Calculated properties

At the HSE06-D3(BJ)//r2SCAN+rVV10 level, the ligand transfer Cl* + Htfac → tfac* + HCl (tfac = trifluoroacetylacetonate), which hands tfac to a top Mg atom (originally bonded to 5 Cl) on MgCl2(10-14) (lateral cell area of 1.56 nm²) (remark: not checked against measurements) shows a reactant adsorption energy before reaction (negative means binding) of -0.98 eV, a reaction energy ΔE = E(separated products) − E(separated reactants) of -0.04 eV and a final-state energy before desorption, relative to the separated reactants of 0.21 eV. According to r2SCAN+rVV10, the reaction O-SbBr2* + H2O → O-SbBr(OH)* + HBr (co-reactant's ligand exchange; following O-H* + SbBr3 → O-SbBr2* + HBr; the grafted Sb is bonded to one O of the surface) on α-cristobalite SiO2(101) with 4.9 single silanols per nm² (1.63 nm² cell) (remark: not checked against measurements) has a reactant adsorption energy (negative if bound) of -0.76 eV, a net reaction energy including product desorption, from separated reactants to separated products of 0.52 eV, a product-complex energy relative to the separated reactants (products adsorbed, not yet desorbed) of 0.16 eV and an energy cost of desorbing the gaseous product from the surface of 0.36 eV. At the ωB97M-V//r2SCAN+rVV10 level, the reaction P(SiH3)3(g) → P(SiH3)2* + SiH3* (dissociative adsorption) at neighbouring atoms of two dimers in one row (bare Si and bare Si) on otherwise H-covered Si(001)-2×1 (2.36 nm² cell) (remark: not checked against measurements) shows a reactant adsorption energy (negative if bound) of -1.83 eV and a ΔE_rxn from the separated reactants to the product of -3.25 eV. According to HSE06-D3(BJ)//r2SCAN+rVV10, the reaction H2O(g) → OH* + H* (dissociative adsorption; OH goes to the Ga atom and H to the P atom) at two bonded surface atoms (bare Ga and bare P) on clean GaP(110) surface (periodic cell with a 1.25 nm² cross section) (remark: not checked against measurements) has an E_ads before reaction (negative = bound) of -1.04 eV and a ΔE_rxn (separated reactants → product) of -0.73 eV. At the r2SCAN+rVV10 level, the etch step *Zr + *OH + HCl(g) → *Zr-Cl + H2O(g) (HCl turning OH into H2O; once the site has reacted with 1 HCl) on monoclinic ZrO2 (001) surface without adsorbates (periodic slab with a lateral area of 1.07 nm²) (remark: not checked against measurements; the reference surface relaxed to a lower form; the surface is metastable, as it has a lower form) shows an E_ads of the reactant (negative if bound) of -0.63 eV, a reaction energy ΔEr (free reactants → free products) of -0.14 eV and an adsorbed product complex energy with respect to the isolated reactants of -0.30 eV. According to RPBE//r2SCAN+rVV10, the reaction MoCl5 → MoCl4* + Cl* (dissociative adsorption) on bare Ag(111) (1.15 nm² cell) (remark: not checked against measurements) has a reactant adsorption energy (negative if bound) of -0.37 eV and a ΔE_rxn from the separated reactants to the product of -0.12 eV. At the ωB97M-V//r2SCAN+rVV10 level, the reaction PH2C(CH3)3(g) → PHC(CH3)3* + H* (dissociative adsorption) at two atoms of one trimer (bare As and bare As) on GaAs(111)B-2×2 free of foreign adsorbates (1.66 nm² slab cell) (remark: not checked against measurements) shows a reactant adsorption energy (negative if bound) of -0.52 eV and a ΔE_rxn from the separated reactants to the product of -0.07 eV. According to rev-vdW-DF2//r2SCAN+rVV10, the etch step (*Ge)(*GeH)2Ge(CH3) + HCl(g) → (*Ge)(*GeH)GeCl(CH3) + *GeH2 (HCl breaking the Ge-Ge chain bond) on Ge(110), with one H on each top Ge atom (1.36 nm² cell) (remark: not checked against measurements) has an E_ads of the reactant (negative if bound) of -0.16 eV, a reaction energy ΔEr (product relative to isolated reactants) of 1.18 eV and an energy change on forming the product from the separated reactants at the most favourable site identified of 0.97 eV.